compound  space group  theory  root-mean-square displacement of Tl along one axis at 0 K [angstrom]  root-mean-square displacement of Tm along one axis at 0 K [angstrom]  root-mean-square displacement of S along one axis at 0 K [angstrom]
S2TlTm  R-3m  r2SCAN+rVV10  0.045  0.034  0.051